{"compound": "Zr₃Ti₄N₇", "space_group": "C2/m, no. 12", "method": "PBEsol", "shortest distance from N to its first shell of neighbours [Å]": 2.110, "longest distance from N to its first shell of neighbours [Å]": 2.290}
{"compound": "ordered Ga₀.₂₅Al₀.₇₅N", "space_group": "Cm, no. 8", "method": "PBEsol", "shortest distance from N to its first shell of neighbours [Å]": 1.885, "longest distance from N to its first shell of neighbours [Å]": 1.952}
{"compound": "YSc₂GaN₄", "space_group": "C2/m, no. 12", "method": "PBEsol", "shortest distance from N to its first shell of neighbours [Å]": 2.133, "longest distance from N to its first shell of neighbours [Å]": 2.488}
{"compound": "Sc₄AlGaN₆", "space_group": "C2/m, no. 12", "method": "PBEsol", "shortest distance from N to its first shell of neighbours [Å]": 2.110, "longest distance from N to its first shell of neighbours [Å]": 2.312}
{"compound": "GeSi2N4", "space_group": "Pm", "method": "PBEsol", "shortest distance from N to its first shell of neighbours [Å]": 1.722, "longest distance from N to its first shell of neighbours [Å]": 1.838}
{"compound": "ZnGeN2", "space_group": "R3m", "system": "at 7.5 GPa", "method": "PBEsol", "remark": "doubtful", "shortest distance from N to its first shell of neighbours [Å]": 1.765}
{"compound": "Ge3Si3N8", "space_group": "Cc", "method": "PBE", "shortest distance from N to its first shell of neighbours [Å]": 1.733, "longest distance from N to its first shell of neighbours [Å]": 1.882}
{"compound": "SnGe2N4", "space_group": "P21/m", "method": "r²SCAN", "shortest distance from N to its first shell of neighbours [Å]": 1.832, "longest distance from N to its first shell of neighbours [Å]": 2.053}
{"compound": "ordered Zr₀.₁₂₅Ti₀.₈₇₅N", "space_group": "P2/m, no. 10", "method": "PBEsol", "shortest distance from N to its first shell of neighbours [Å]": 2.070, "longest distance from N to its first shell of neighbours [Å]": 2.203}
{"compound": "InGa₅N₆", "space_group": "Cm, no. 8", "method": "PBEsol", "shortest distance from N to its first shell of neighbours [Å]": 1.919, "longest distance from N to its first shell of neighbours [Å]": 2.120}
{"compound": "Mo₃FeN₄", "space_group": "P2/m, no. 10", "method": "PBE", "shortest distance from N to its first shell of neighbours [Å]": 2.120, "longest distance from N to its first shell of neighbours [Å]": 2.185}
{"compound": "ScInAl₄N₆", "space_group": "Cm, no. 8", "method": "PBE", "shortest distance from N to its first shell of neighbours [Å]": 1.896, "longest distance from N to its first shell of neighbours [Å]": 2.217}